Computed values

formula; symmetry; system; theory; remark; solution energy (against bulk Ag and diamond) [eV]
hexagonal AlTa2C; P63/mmc; point defect Ag_{C}; r²SCAN; not checked against measurements; 8.92